DFT results

isolated Ru adatom on Cu(111) with 25% Ir in the top layer by transition-state theory on r2SCAN+rVV10 (remark: not checked against measurements; the added element's arrangement is assumed) -> jump rate per path along the easiest diffusion direction at 25 °C 57 s⁻¹, jump rate per path along the easiest diffusion direction at 100 °C 7400 s⁻¹, jump rate per path along the easiest diffusion direction at 250 °C 1.9e+06 s⁻¹, jump rate per path along the easiest diffusion direction at 400 °C 4.1e+07 s⁻¹